First-principles data

Crystal, Symmetry, Case, Theory, Strain normal to the (0001) plane [%]
Cd₂SeTe, #160, under biaxial strain of -1.5% in the (0001) plane, PBEsol, 1.314
MoNbHf₂N₄, #156, under biaxial strain of +1.6% in the (0001) plane, PBE, -1.071
Mo₃WSe₂Te₆, #156, under biaxial strain of -2.4% in the (0001) plane, r2SCAN+rVV10, 1.233
GeSb₂Se₂Te₂, #166, under biaxial strain of +3% in the (0001) plane, r²SCAN, -3.202
MnAg₂SiO₄, #164, under biaxial strain of +1.5% in the (0001) plane, PBE+D3(BJ), -0.679
rhombohedral bismuth iron oxide, -, under biaxial strain of +1.2% in the (0001) plane, PBEsol, -1.001
α-cobalt metal, -, under biaxial strain of +1.6% in the (0001) plane, PBE, -0.841
α-berlinite (aluminium orthophosphate), -, under biaxial strain of +1% in the (0001) plane, PBE, -0.297
InAgAu₃, #156, under biaxial strain of -1% in the (0001) plane, LDA, 1.026
AlInPAs, #156, under biaxial strain of +0.5% in the (0001) plane, PBEsol, -0.258
Ti12BCSi4, P-62m, -0.8% biaxial strain in the (0001) plane, PBE, 0.605
hcp elemental ruthenium, -, under biaxial strain of -1% in the (0001) plane, PBEsol, 0.541
CoMnSc₁₂Te₄, #189, under biaxial strain of +2.25% in the (0001) plane, PBEsol, -1.663
ReNbS₂Se₂, #160, under biaxial strain of +3% in the (0001) plane, PBE+D3(BJ), -0.601
nitratine (NaNO3), R-3c, -3% biaxial strain in the (0001) plane, PBE, 3.401
Al₄TeSe₂S, #143, under biaxial strain of +1% in the (0001) plane, PBE+D3(BJ), -0.519
Ti₄HfSe₁₀, #164, under biaxial strain of -1.5% in the (0001) plane, PBE+D3(BJ), 0.692
Zn₃Be₂S₃Se₂, #160, under biaxial strain of -0.75% in the (0001) plane, PBEsol, 0.397
ScIn₃O₆, #146, under biaxial strain of -1.5% in the (0001) plane, PBEsol, 1.636
Ti4Pt3NiGe4, R3m, +3% biaxial strain in the (0001) plane, r²SCAN, -2.057
GaInCu₂O₄, #164, under biaxial strain of -1.2% in the (0001) plane, PBEsol, 0.645
InAu, #156, under biaxial strain of -3% in the (0001) plane, PBE, 2.996
MgCd3Zn2Te6, P3m1, +2% biaxial strain in the (0001) plane, PBEsol, -1.406
Sb₂Se₂Te, #166, under biaxial strain of +3% in the (0001) plane, PBE+D3(BJ), -3.326
Al₅GaN₄As₂, #156, under biaxial strain of -1.5% in the (0001) plane, PBE, 0.863
Sn₂SrAs₂, #166, under biaxial strain of +1.6% in the (0001) plane, PBEsol, -1.472
Ba₂STe, #166, under biaxial strain of +1.5% in the (0001) plane, r²SCAN, -1.411
MoNbN₂, #187, under biaxial strain of -2% in the (0001) plane, PBEsol, 1.463
Zn₂Ca, #191, under biaxial strain of -1% in the (0001) plane, r²SCAN, 1.603
SnZr₂SrBa₂O₉, #156, under biaxial strain of -2% in the (0001) plane, PBE, 1.515
HgPbSeTe, #186, under biaxial strain of +0.8% in the (0001) plane, PBE+D3(BJ), -0.599
Cd₄As₂S, #156, under biaxial strain of -1% in the (0001) plane, PBEsol, 0.497